[r2SCAN with HSE06 band edges] SrCu2GeS4 (space group P3221), Sb on Ge's site: unpaired electron number in the q = +1 state = 0.00, unpaired electron number in the q = 0 state = 1, unpaired electron number in the q = -1 state = 0.00
[r2SCAN with HSE06 band edges] Zn₂GaPN₄ (space group I-4, no. 82), Mg(Ga) center (remark: further charges may be stable): unpaired electron number in the q = 0 state = 1, unpaired electron number in the q = -1 state = 0.00
[r2SCAN+rVV10 with HSE06 band edges] Sr₂GaAlSe₅ (space group Cmc2₁, no. 36), Mg(Ga) center (remark: further charges may be stable): unpaired electron number in the q = 0 state = 1, unpaired electron number in the q = -1 state = 0.00
[r2SCAN with HSE06 band edges] CoGeTe (space group Pbca, no. 61), N(Te) center: unpaired electron number in the q = 0 state = 1
[r2SCAN with HSE06 band edges] NaCa2Si3O8(OH) (space group P-1), Si vacancy, site 2i at 0.15 0.55 0.78: unpaired electron number in the q = +2 state = 0.00, unpaired electron number in the q = +1 state = 1, unpaired electron number in the q = 0 state = 0.00, unpaired electron number in the q = -1 state = 1, unpaired electron number in the q = -2 state = 0.00, unpaired electron number in the q = -4 state = 0.00
[r2SCAN with HSE06 band edges] SrZn₂(AsO₄)₂ (space group P2₁/c, no. 14), Li(Sr) center: unpaired electron number in the q = +1 state = 0.00, unpaired electron number in the q = 0 state = 1, unpaired electron number in the q = -1 state = 0.00
[r2SCAN with HSE06 band edges] ZnSiAsP (space group I2₁2₁2₁, no. 24), V(Si) center (remark: further charges may be stable): unpaired electron number in the q = +2 state = 0.00, unpaired electron number in the q = +1 state = 1, unpaired electron number in the q = 0 state = 0.00, unpaired electron number in the q = -3 state = 1
[r2SCAN+rVV10 with HSE06 band edges] Mg4TeSe2S (space group P-4m2), Te vacancy: unpaired electron number in the q = +2 state = 0.00, unpaired electron number in the q = +1 state = 1, unpaired electron number in the q = 0 state = 0.00, unpaired electron number in the q = -1 state = 1
[r2SCAN with HSE06 band edges] Ge₃O₄ (space group P4₂/mbc, no. 135), V(O) center, Wyckoff position 8g (0.33, 0.83, 0.25) (remark: further charges may be stable): unpaired electron number in the q = +2 state = 0.00, unpaired electron number in the q = +1 state = 1, unpaired electron number in the q = 0 state = 0.00, unpaired electron number in the q = -1 state = 1, unpaired electron number in the q = -2 state = 0.00
[r2SCAN+rVV10 with HSE06 band edges] C₁₄H₁₄N₁₂O₆Zn (space group P-1, no. 2), V(N) center, Wyck. 2i, x/a = 0.0, y/b = 0.1, z/c = 0.24 (remark: further charges may be stable): unpaired electron number in the q = 0 state = 1, unpaired electron number in the q = -1 state = 0.00
[r2SCAN with HSE06 band edges] Ba₃NF₃ (space group P2₁/m, no. 11), C(N) center: unpaired electron number in the q = +1 state = 2, unpaired electron number in the q = 0 state = 1, unpaired electron number in the q = -1 state = 0.00
[r2SCAN with HSE06 band edges] β-Ga₂O₃, P(O) center, Wyck. 4i, x/a = 0.5, y/b = 0, z/c = 0.76 (remark: further charges may be stable): unpaired electron number in the q = +3 state = 0.00, unpaired electron number in the q = +1 state = 0.00, unpaired electron number in the q = 0 state = 1, unpaired electron number in the q = -1 state = 0.00
[r2SCAN with HSE06 band edges] SrGa2Si2O8 (space group C2/c), Ga on Si's site, site 8f at 0.14 0.42 0.9 (remark: From another starting structure this defect rearranged the whole cell, so a lower form exists, its energies are upper limits, and its levels may be wrong): unpaired electron number in the q = +2 state = 1, unpaired electron number in the q = +1 state = 0.00, unpaired electron number in the q = 0 state = 1, unpaired electron number in the q = -1 state = 0.00
[r2SCAN with HSE06 band edges] ZnTa₂O₆ (space group P4₂/mnm, no. 136), Al(Zn) center: unpaired electron number in the q = +1 state = 0.00, unpaired electron number in the q = 0 state = 1, unpaired electron number in the q = -1 state = 0.00
[r2SCAN with HSE06 band edges] carlfriesite (CaTe₃O₈), C(O) center, 8f lattice site located at 0.1, 0.24, 0.12: unpaired electron number in the q = +4 state = 0.00, unpaired electron number in the q = +2 state = 0.00, unpaired electron number in the q = +1 state = 1, unpaired electron number in the q = 0 state = 0.00, unpaired electron number in the q = -2 state = 0.00
[r2SCAN+rVV10 with HSE06 band edges] CdZn₄Te₄Se (space group Imm2, no. 44), V(Cd) center (remark: further charges may be stable): unpaired electron number in the q = -1 state = 1, unpaired electron number in the q = -2 state = 0.00
[r2SCAN with HSE06 band edges] alpha-Si₃N₄, Sr(Si) center, Wyckoff position 6c at (0.08, 0.51, 0): unpaired electron number in the q = +3 state = 1, unpaired electron number in the q = +2 state = 0.00, unpaired electron number in the q = -1 state = 1, unpaired electron number in the q = -2 state = 0.00
[r2SCAN with HSE06 band edges] KPt₂S₃ (space group R-3m, no. 166), F(S) center: unpaired electron number in the q = +1 state = 0.00, unpaired electron number in the q = 0 state = 1, unpaired electron number in the q = -1 state = 0.00
[r2SCAN with HSE06 band edges] ZnBeSe2 (space group I-42d), V on Zn's site: unpaired electron number in the q = +1 state = 2, unpaired electron number in the q = 0 state = 3, unpaired electron number in the q = -1 state = 4, unpaired electron number in the q = -2 state = 3
[r2SCAN with HSE06 band edges] Ba₂Nb₂O₇ (space group Cmc2₁, no. 36), Oᵢ center (remark: further charges may be stable): unpaired electron number in the q = +3 state = 1, unpaired electron number in the q = +1 state = 1, unpaired electron number in the q = 0 state = 0.00, unpaired electron number in the q = -2 state = 0.00
[r2SCAN with HSE06 band edges] Ca₃HfZr₂N₆ (space group C2/m, no. 12), Mn(Hf) center (remark: further charges may be stable): unpaired electron number in the q = 0 state = 3
[r2SCAN with HSE06 band edges] zinc blende ZnS, Zn(S) center: unpaired electron number in the q = +2 state = 0.00, unpaired electron number in the q = +1 state = 1, unpaired electron number in the q = 0 state = 0.00, unpaired electron number in the q = -1 state = 1
[r2SCAN with HSE06 band edges] Ca₄PdN₂ (space group Cmcm, no. 63), V(Ca) center, 8f lattice site located at 0, 0.26, 0.6 (remark: further charges may be stable): unpaired electron number in the q = +1 state = 1, unpaired electron number in the q = -1 state = 1
[r2SCAN with HSE06 band edges] Ag2TeS3 (space group Cc), Nb on Te's site: unpaired electron number in the q = +1 state = 0.00, unpaired electron number in the q = 0 state = 1, unpaired electron number in the q = -1 state = 0.00
[r2SCAN with HSE06 band edges] tetragonal perovskite PbTiO₃, Tiᵢ center: unpaired electron number in the q = +4 state = 0.00, unpaired electron number in the q = +3 state = 1, unpaired electron number in the q = +2 state = 0.00, unpaired electron number in the q = +1 state = 3, unpaired electron number in the q = 0 state = 0.00
[r2SCAN with HSE06 band edges] La₃Cu₃Sb₄ (space group I-43d, no. 220), V(Sb) center: unpaired electron number in the q = 0 state = 1, unpaired electron number in the q = -1 state = 0.00
[r2SCAN with HSE06 band edges] MgGeTeO6 (space group P-31c), Te vacancy (remark: further charges may be stable): unpaired electron number in the q = +3 state = 1, unpaired electron number in the q = +2 state = 2, unpaired electron number in the q = +1 state = 1, unpaired electron number in the q = 0 state = 0.00, unpaired electron number in the q = -2 state = 2, unpaired electron number in the q = -4 state = 2
[r2SCAN with HSE06 band edges] LiNbO3-type ZnTiO₃, F(O) center (remark: further charges may be stable): unpaired electron number in the q = +1 state = 0.00, unpaired electron number in the q = 0 state = 1
[r2SCAN+rVV10 with HSE06 band edges] MgZnSe₂ (space group Pmn2₁, no. 31), Li(Zn) center (remark: further charges may be stable): unpaired electron number in the q = 0 state = 1, unpaired electron number in the q = -1 state = 0.00
[r2SCAN with HSE06 band edges] LaB3O6 (space group C2/c), C on O's site, site 8f at 0.1 0.31 0.99: unpaired electron number in the q = +4 state = 0.00, unpaired electron number in the q = +2 state = 0.00, unpaired electron number in the q = +1 state = 1, unpaired electron number in the q = 0 state = 0.00, unpaired electron number in the q = -1 state = 1, unpaired electron number in the q = -2 state = 0.00
[r2SCAN with HSE06 band edges] 24R-SiC (space group R3m), C vacancy, site 3a at 0 0 0.24: unpaired electron number in the q = +2 state = 0.00, unpaired electron number in the q = +1 state = 1, unpaired electron number in the q = 0 state = 0.00
[r2SCAN with HSE06 band edges] Mg₆GeO₈ (space group Fm-3m, no. 225), Al(Mg) center (remark: further charges may be stable): unpaired electron number in the q = +1 state = 0.00, unpaired electron number in the q = 0 state = 1